{"formula": "aqueous [In(NH2OH)3(H2O)3]³⁺ ion", "case": "octahedral, singlet, ligand bound by 3 O on N, protonated at amine N ×3; ligand, in any protonation state: hydroxylamine", "xc": "ωB97M-V/SMD//B3LYP-D4 with no outer waters", "HOMO eigenvalue [eV]": -11.140, "E(LUMO) (may correspond to a diffuse state) [eV]": 0.013, "solvation energy ΔE_solv in implicit solvent [kJ/mol]": -1767.9, "dipole moment in the center-of-mass frame [D]": 10.00}
{"formula": "[Al(C2H4NO2)2(H2O)2]⁺ in aqueous solution", "case": "octahedral, singlet, ligand bound by 2 amine N and 2 carboxyl O; ligand, in any protonation state: glycinate", "xc": "ωB97M-V/SMD//B3LYP-D4 with no outer waters", "HOMO eigenvalue [eV]": -10.484, "E(LUMO) (may correspond to a diffuse state) [eV]": 0.494, "solvation energy ΔE_solv in implicit solvent [kJ/mol]": -430.4, "dipole moment in the center-of-mass frame [D]": 3.62}
{"formula": "[Cu(CH2N5)(OH)]- in aqueous media", "case": "linear, singlet, ligand bound by 1 ring N; ligand, in any protonation state: 5-aminotetrazolate", "xc": "ωB97M-V/SMD//B3LYP-D4 with no outer waters", "HOMO eigenvalue [eV]": -8.600, "E(LUMO) (may correspond to a diffuse state) [eV]": 0.926, "solvation energy ΔE_solv in implicit solvent [kJ/mol]": -264.2, "dipole moment in the center-of-mass frame [D]": 6.94}
{"formula": "aqueous [SbOF(OH)4]²⁻", "case": "octahedral, singlet", "xc": "ωB97M-V/SMD//B3LYP-D4 with no outer waters", "HOMO eigenvalue [eV]": -9.430, "E(LUMO) (may correspond to a diffuse state) [eV]": 0.558, "solvation energy ΔE_solv in implicit solvent [kJ/mol]": -937.2, "dipole moment in the center-of-mass frame [D]": 2.67}
{"formula": "aqueous [Fe(C5H7O2)(H2O)4]²⁺", "case": "octahedral, sextet, ligand bound by 2 carbonyl O; ligand, in any protonation state: acetylacetonate", "xc": "ωB97M-V/SMD//B3LYP-D4 with no outer waters", "HOMO eigenvalue [eV]": -9.493, "E(LUMO) (may correspond to a diffuse state) [eV]": -1.956, "solvation energy ΔE_solv in implicit solvent [kJ/mol]": -863.3, "dipole moment in the center-of-mass frame [D]": 13.13}
{"formula": "[Cu(C7H3NO4)(H2O)2](aq)", "case": "square pyramidal, doublet, ligand bound by 2 carboxyl O and 1 ring N; ligand, in any protonation state: dipicolinate", "xc": "ωB97M-V/SMD//B3LYP-D4 with no outer waters", "HOMO eigenvalue [eV]": -9.963, "E(LUMO) (may correspond to a diffuse state) [eV]": -0.577, "solvation energy ΔE_solv in implicit solvent [kJ/mol]": -165.3, "dipole moment [D]": 6.31}
{"formula": "[Ge(C2H5O2)(OH)3](aq)", "case": "tetrahedral, singlet, ligand bound by 1 alcohol O, protonated at alcohol O; ligand, in any protonation state: ethylene glycol", "xc": "ωB97M-V/SMD//B3LYP-D4 with no outer waters", "HOMO eigenvalue [eV]": -10.622, "E(LUMO) (may correspond to a diffuse state) [eV]": 0.632, "solvation energy ΔE_solv in implicit solvent [kJ/mol]": -93.1, "dipole moment [D]": 8.39}
{"formula": "CdCl3(OH)²⁻ (aq)", "case": "tetrahedral, S = 0", "xc": "ωB97M-V/SMD//B3LYP-D4 with no outer waters", "HOMO eigenvalue [eV]": -9.489, "E(LUMO) (may correspond to a diffuse state) [eV]": 0.887, "solvation energy ΔE_solv in implicit solvent [kJ/mol]": -733.9, "dipole moment in the center-of-mass frame [D]": 1.79}
{"formula": "aqueous-phase [In(C6H5O2)(H2O)5]2+", "case": "octahedral, singlet, ligand bound by 1 phenolic O, protonated at phenolic O; ligand, in any protonation state: catecholate", "xc": "ωB97M-V/SMD//B3LYP-D4 with no outer waters", "HOMO eigenvalue [eV]": -8.214, "E(LUMO) (may correspond to a diffuse state) [eV]": -0.029, "solvation energy ΔE_solv in implicit solvent [kJ/mol]": -953.4, "dipole moment in the center-of-mass frame [D]": 18.96}
{"formula": "IrCl5(H2O)²⁻ (aq)", "case": "octahedral coordination, spin singlet", "xc": "ωB97M-V/SMD//B3LYP-D4 with no outer waters", "HOMO eigenvalue [eV]": -8.151, "E(LUMO) (may correspond to a diffuse state) [eV]": 0.800, "solvation energy ΔE_solv in implicit solvent [kJ/mol]": -731.0, "dipole moment in the center-of-mass frame [D]": 8.31}
{"formula": "[Si(C4H5O6)(OH)3](aq)", "case": "tetrahedral, singlet, ligand bound by 1 alcohol O, protonated at alcohol O and carboxyl O ×2; ligand, in any protonation state: L-tartrate", "xc": "ωB97M-V/SMD//B3LYP-D4 with no outer waters", "HOMO eigenvalue [eV]": -10.634, "E(LUMO) (may correspond to a diffuse state) [eV]": 0.598, "solvation energy ΔE_solv in implicit solvent [kJ/mol]": -110.8, "dipole moment [D]": 7.23}
{"formula": "water-solvated anion C4H6NO4⁻", "case": "singlet, protonated at amine N; ligand, in any protonation state: iminodiacetate", "xc": "ωB97M-V/SMD//B3LYP-D4 with no outer waters", "HOMO eigenvalue [eV]": -9.853, "E(LUMO) (may correspond to a diffuse state) [eV]": 1.024, "solvation energy ΔE_solv in implicit solvent [kJ/mol]": -327.4, "dipole moment in the center-of-mass frame [D]": 8.07}
{"formula": "[Hg(C2H3N3)(OH)(H2O)]⁺ in aqueous solution", "case": "T-shaped, singlet, ligand bound by 1 ring N, protonated at ring N; ligand, in any protonation state: 1,2,4-triazole", "xc": "ωB97M-V/SMD//B3LYP-D4 with no outer waters", "HOMO eigenvalue [eV]": -10.963, "E(LUMO) (may correspond to a diffuse state) [eV]": 0.340, "solvation energy ΔE_solv in implicit solvent [kJ/mol]": -320.7, "dipole moment in the center-of-mass frame [D]": 9.95}
{"formula": "[In(C4H4O5)(H2O)3]⁺ in aqueous solution", "case": "octahedral, singlet, ligand bound by 1 alcohol OH and 2 carboxyl O, protonated at coordinated alcohol O; ligand, in any protonation state: L-malate", "xc": "ωB97M-V/SMD//B3LYP-D4 with no outer waters", "HOMO eigenvalue [eV]": -10.316, "E(LUMO) (may correspond to a diffuse state) [eV]": 0.056, "solvation energy ΔE_solv in implicit solvent [kJ/mol]": -559.7, "dipole moment in the center-of-mass frame [D]": 26.18}
{"formula": "[Al(SO4)(OH)(H2O)4](aq)", "case": "octahedral, singlet, ligand bound by 1 sulfuryl O; ligand, in any protonation state: sulfate", "xc": "ωB97M-V/SMD//B3LYP-D4 with no outer waters", "HOMO eigenvalue [eV]": -10.161, "E(LUMO) (may correspond to a diffuse state) [eV]": 0.472, "solvation energy ΔE_solv in implicit solvent [kJ/mol]": -257.0, "dipole moment [D]": 17.21}
{"formula": "[VCl2(H2O)4](aq)", "case": "six-coordinate octahedral, total spin 3/2", "xc": "ωB97M-V/SMD//B3LYP-D4 with no outer waters", "HOMO eigenvalue [eV]": -7.389, "E(LUMO) (may correspond to a diffuse state) [eV]": 0.478, "solvation energy ΔE_solv in implicit solvent [kJ/mol]": -138.1, "dipole moment [D]": 4.70}
{"formula": "WO3(C2H4NO2)(OH)²⁻ (aq)", "case": "distorted octahedral, singlet, ligand bound by 1 amine N and 1 carboxyl O; ligand, in any protonation state: glycinate", "xc": "ωB97M-V/SMD//B3LYP-D4 with no outer waters", "HOMO eigenvalue [eV]": -9.418, "E(LUMO) (may correspond to a diffuse state) [eV]": 1.056, "solvation energy ΔE_solv in implicit solvent [kJ/mol]": -913.7, "dipole moment in the center-of-mass frame [D]": 10.36}
{"formula": "aqueous-phase [Cu(C3H10N2)(H2O)3]2+", "case": "square pyramidal, doublet, ligand bound by 2 amine N; ligand, in any protonation state: 1,3-diaminopropane", "xc": "ωB97M-V/SMD//B3LYP-D4 with no outer waters", "remark": "a structure keeps a stray imaginary mode", "HOMO eigenvalue [eV]": -9.958, "E(LUMO) (may correspond to a diffuse state) [eV]": -0.726, "solvation energy ΔE_solv in implicit solvent [kJ/mol]": -847.5, "dipole moment in the center-of-mass frame [D]": 3.96}
{"formula": "[Mn(NH3)2(OH)(H2O)2]⁺ in aqueous solution", "case": "trigonal bipyramidal, sextet", "xc": "ωB97M-V/SMD//B3LYP-D4 with no outer waters", "HOMO eigenvalue [eV]": -9.051, "E(LUMO) (may correspond to a diffuse state) [eV]": 0.545, "solvation energy ΔE_solv in implicit solvent [kJ/mol]": -346.6, "dipole moment in the center-of-mass frame [D]": 11.77}
{"formula": "HCN dissolved in water", "case": "singlet, protonated at C; ligand, in any protonation state: cyanide", "xc": "ωB97M-V/SMD//B3LYP-D4 with no outer waters", "HOMO eigenvalue [eV]": -12.703, "E(LUMO) (may correspond to a diffuse state) [eV]": 1.528, "solvation energy ΔE_solv in implicit solvent [kJ/mol]": -9.7, "dipole moment [D]": 4.06}
{"formula": "[Zr(H2O)8]4+ (solvent: water)", "case": "SAPR coordination, 2S+1 = 1", "xc": "ωB97M-V/SMD//B3LYP-D4 with no outer waters", "HOMO eigenvalue [eV]": -13.255, "E(LUMO) (may correspond to a diffuse state) [eV]": -0.400, "solvation energy ΔE_solv in implicit solvent [kJ/mol]": -3209.0, "dipole moment in the center-of-mass frame [D]": 5.75}
{"formula": "aqueous-phase [Sc(C5H7O2)(H2O)5]2+", "case": "capped trigonal prismatic, singlet, ligand bound by 2 carbonyl O; ligand, in any protonation state: acetylacetonate", "xc": "ωB97M-V/SMD//B3LYP-D4 with no outer waters", "HOMO eigenvalue [eV]": -9.188, "E(LUMO) (may correspond to a diffuse state) [eV]": 0.358, "solvation energy ΔE_solv in implicit solvent [kJ/mol]": -836.5, "dipole moment in the center-of-mass frame [D]": 15.50}
{"formula": "aqueous [Ru(C2H3N3)(H2O)5]³⁺ ion", "case": "octahedral, doublet, ligand bound by 1 ring N, protonated at ring N; ligand, in any protonation state: 1,2,3-triazole", "xc": "ωB97M-V/SMD//B3LYP-D4 with no outer waters", "HOMO eigenvalue [eV]": -10.687, "E(LUMO) (may correspond to a diffuse state) [eV]": -2.020, "solvation energy ΔE_solv in implicit solvent [kJ/mol]": -1803.8, "dipole moment in the center-of-mass frame [D]": 7.48}
{"formula": "aqueous-phase [VO(H2O)5]2+", "case": "octahedral structure, 2S + 1 = 2", "xc": "ωB97M-V/SMD//B3LYP-D4 with no outer waters", "HOMO eigenvalue [eV]": -10.952, "E(LUMO) (may correspond to a diffuse state) [eV]": -0.241, "solvation energy ΔE_solv in implicit solvent [kJ/mol]": -1002.0, "dipole moment in the center-of-mass frame [D]": 12.25}
{"formula": "C6H13NO4 dissolved in water", "case": "singlet, protonated at alcohol O ×2 and amine N; ligand, in any protonation state: bicinate", "xc": "ωB97M-V/SMD//B3LYP-D4 with no outer waters", "HOMO eigenvalue [eV]": -10.062, "E(LUMO) (may correspond to a diffuse state) [eV]": 0.979, "solvation energy ΔE_solv in implicit solvent [kJ/mol]": -162.3, "dipole moment [D]": 15.43}
{"formula": "aqueous [AlF3(H2O)3]", "case": "octahedral, singlet", "xc": "ωB97M-V/SMD//B3LYP-D4 with no outer waters", "HOMO eigenvalue [eV]": -11.848, "E(LUMO) (may correspond to a diffuse state) [eV]": 0.497, "solvation energy ΔE_solv in implicit solvent [kJ/mol]": -186.4, "dipole moment [D]": 11.95}
{"formula": "[VCl(OH)2(H2O)3](aq)", "case": "octahedral, S = 1", "xc": "ωB97M-V/SMD//B3LYP-D4 with no outer waters", "HOMO eigenvalue [eV]": -8.832, "E(LUMO) (may correspond to a diffuse state) [eV]": 0.541, "solvation energy ΔE_solv in implicit solvent [kJ/mol]": -175.4, "dipole moment [D]": 12.39}
{"formula": "aqueous [Ce(H3SiO4)(OH)(H2O)6]⁺", "case": "square antiprismatic, doublet, ligand bound by 1 O, protonated at O ×3; ligand, in any protonation state: silicate", "xc": "ωB97M-V/SMD//B3LYP-D4 with no outer waters", "HOMO eigenvalue [eV]": -8.414, "E(LUMO) (may correspond to a diffuse state) [eV]": 0.290, "solvation energy ΔE_solv in implicit solvent [kJ/mol]": -479.1, "dipole moment in the center-of-mass frame [D]": 22.18}
{"formula": "aqueous [Cu(C3H2O4)2(H2O)]³⁻", "case": "T-shaped, singlet, ligand bound by 2 carboxyl O; ligand, in any protonation state: malonate", "xc": "ωB97M-V/SMD//B3LYP-D4 with no outer waters", "HOMO eigenvalue [eV]": -8.153, "E(LUMO) (may correspond to a diffuse state) [eV]": 0.922, "solvation energy ΔE_solv in implicit solvent [kJ/mol]": -1499.5, "dipole moment in the center-of-mass frame [D]": 11.78}
{"formula": "[Zn(NCS)(H2O)5]⁺ in aqueous solution", "case": "octahedral, singlet, ligand bound by 1 N; ligand, in any protonation state: thiocyanate", "xc": "ωB97M-V/SMD//B3LYP-D4 with no outer waters", "HOMO eigenvalue [eV]": -8.733, "E(LUMO) (may correspond to a diffuse state) [eV]": 0.403, "solvation energy ΔE_solv in implicit solvent [kJ/mol]": -400.1, "dipole moment in the center-of-mass frame [D]": 20.56}
{"formula": "aqueous [Si(C2H3O2)(OH)3]", "case": "tetrahedral, singlet, ligand bound by 1 carboxyl O; ligand, in any protonation state: acetate", "xc": "ωB97M-V/SMD//B3LYP-D4 with no outer waters", "HOMO eigenvalue [eV]": -10.898, "E(LUMO) (may correspond to a diffuse state) [eV]": 0.650, "solvation energy ΔE_solv in implicit solvent [kJ/mol]": -56.7, "dipole moment [D]": 0.97}
{"formula": "SnF3(OH)3²⁻ (aq)", "case": "octahedral coordination, spin singlet", "xc": "ωB97M-V/SMD//B3LYP-D4 with no outer waters", "HOMO eigenvalue [eV]": -10.301, "E(LUMO) (may correspond to a diffuse state) [eV]": 0.572, "solvation energy ΔE_solv in implicit solvent [kJ/mol]": -883.0, "dipole moment in the center-of-mass frame [D]": 2.50}